Task: estimate the LAK on r2SCAN geometries result for an In atom (neighbours O at 2.01, 2.13, 2.25, 2.49 and 2.58 Å; nearest metal Ga at 3.13 Å; 2.06 Å from the defect) with the most spin in its sphere at an O vacancy (charge +1; the missing O was bonded to 3 In and 1 Zn; nearest metals In at 2.1 Å, In at 2.3 Å, In at 2.4 Å, Zn at 2.4 Å and Zn at 3.0 Å) in amorphous InGaZnO4 (remark: a learned potential made the glass; it may ionize in a larger cell; this form is never the stable one in HSE06).
Answer: spin-up minus spin-down s-electron count in the atomic PAW sphere 0.112 electrons, p-projected spin density integrated over the atomic PAW sphere 0.063 electrons and d contribution to the atomic spin moment inside the PAW sphere -0.002 electrons

Task: estimate the HSE06 on r2SCAN geometries result for an In atom (neighbours O at 2.08, 2.08, 2.10 and 2.24 Å; nearest metal Zn at 3.18 Å; 1.9 Å from the defect) with the most spin in its sphere at an O vacancy (charge +1; the missing O was bonded to 3 In; nearest metals In at 1.9 Å, In at 2.1 Å, In at 2.2 Å, Zn at 3.5 Å and Zn at 3.6 Å) in amorphous In-Zn oxide (In:Zn = 2:1) (remark: a learned potential made the glass; the structure isn't a minimum in HSE06; it may ionize in a larger cell; this form is never the stable one in HSE06).
Answer: spin-up minus spin-down s-electron count in the atomic PAW sphere 0.077 electrons, p-projected spin density integrated over the atomic PAW sphere 0.051 electrons and d contribution to the atomic spin moment inside the PAW sphere 0.009 electrons

Q: What does r²SCAN give for an O atom (neighbours Ga at 1.81 Å (which has 4 O), In at 1.98 Å (4 O); 2.3 Å from the defect) at an O vacancy (charge +1; the missing O was bonded to 2 In and 1 Ga; nearest metals Ga at 1.9 Å, In at 2.1 Å, In at 2.7 Å, Ga at 3.5 Å and Ga at 3.5 Å) in amorphous indium gallium oxide with an atomic In:Ga ratio of 1:2 (remark: a learned potential made the glass; this form is never the stable one in HSE06)?
A: The spin-up minus spin-down s-electron count in the atomic PAW sphere is 0.003 electrons and the p-projected spin density integrated over the atomic PAW sphere is 0.038 electrons.

Task: estimate the LAK on r2SCAN geometries result for a Zn atom (neighbours O at 1.92, 1.98 and 1.99 Å; nearest metal Ga at 2.73 Å; 1.93 Å from the defect) at an O vacancy (charge +1; the missing O was bonded to 1 Ga and 3 Zn; nearest metals Zn at 1.9 Å, Zn at 1.9 Å, Ga at 2.0 Å, Zn at 2.1 Å and Zn at 3.7 Å) in amorphous gallium zinc oxide with an atomic Ga:Zn ratio of 1:1 (remark: a learned potential made the glass; this form is never the stable one in HSE06).
Answer: spin-up minus spin-down s-electron count in the atomic PAW sphere 0.029 electrons, p-projected spin density integrated over the atomic PAW sphere 0.032 electrons and d contribution to the atomic spin moment inside the PAW sphere 0.008 electrons

Task: estimate the r²SCAN result for a Zn atom (neighbours O at 1.99, 1.99, 1.99 and 2.01 Å; nearest metal Zn at 2.86 Å; 3.8 Å from the defect) at an O vacancy (charge +1; the missing O was bonded to 2 Ga and 1 Zn; nearest metals Ga at 1.6 Å, Ga at 1.9 Å, Zn at 2.1 Å, Zn at 3.8 Å and Ga at 3.8 Å) in amorphous indium gallium zinc oxide with an atomic ratio of In:Ga:Zn = 1:3:2 (remark: a learned potential made the glass; this form is never the stable one in HSE06).
Answer: spin-up minus spin-down s-electron count in the atomic PAW sphere 0.004 electrons, p-projected spin density integrated over the atomic PAW sphere 0.005 electrons and d contribution to the atomic spin moment inside the PAW sphere 0.003 electrons

Q: What does HSE06 on r2SCAN geometries give for a Ga atom (neighbours O at 1.83, 1.86, 1.86 and 1.90 Å; nearest metal Ga at 3.00 Å; 2.71 Å from the defect) at interstitial H (charge 0; as H on metal; nearest metals Zn at 1.7 Å, Ga at 1.9 Å, Ga at 2.7 Å, Zn at 2.9 Å and Ga at 2.9 Å) in amorphous gallium zinc oxide with an atomic Ga:Zn ratio of 1:2 (remark: a learned potential made the glass; the structure isn't a minimum in HSE06; this form is never the stable one in HSE06)?
A: The spin-up minus spin-down s-electron count in the atomic PAW sphere is -0.001 electrons, the p-projected spin density integrated over the atomic PAW sphere is -0.002 electrons and the d contribution to the atomic spin moment inside the PAW sphere is 0.000 electrons.

Q: What does LAK on r2SCAN geometries give for a Zn atom (neighbours O at 1.99, 2.03, 2.21 and 2.42 Å; H at 1.82 Å; nearest metal Ga at 3.00 Å; 1.82 Å from the defect) at an O vacancy holding one H (charge 0; as H on metal; the missing O was bonded to 2 Ga and 1 Zn; nearest metals Ga at 1.9 Å, Ga at 2.0 Å, Zn at 2.3 Å, Ga at 3.2 Å and Ga at 3.3 Å) in amorphous gallium zinc oxide with an atomic Ga:Zn ratio of 5:1 (remark: a learned potential made the glass; it may ionize in a larger cell; this form is never the stable one in HSE06)?
A: The spin-up minus spin-down s-electron count in the atomic PAW sphere is 0.005 electrons, the p-projected spin density integrated over the atomic PAW sphere is 0.006 electrons and the d contribution to the atomic spin moment inside the PAW sphere is 0.003 electrons.

Task: estimate the r²SCAN result for an O atom (neighbours Ga at 1.87 Å (which has 3 O), Ga at 1.97 Å (5 O), Zn at 2.06 Å (4 O), Zn at 2.35 Å (4 O); 2.5 Å from the defect) at an O vacancy (charge +1; the missing O was bonded to 2 Ga and 1 Zn; nearest metals Ga at 1.6 Å, Zn at 2.2 Å, Ga at 2.7 Å, Zn at 2.9 Å and Ga at 3.4 Å) in amorphous indium gallium zinc oxide with an atomic ratio of In:Ga:Zn = 2:1:2 (remark: a learned potential made the glass; this form is never the stable one in HSE06).
Answer: spin-up minus spin-down s-electron count in the atomic PAW sphere 0.005 electrons and p-projected spin density integrated over the atomic PAW sphere 0.044 electrons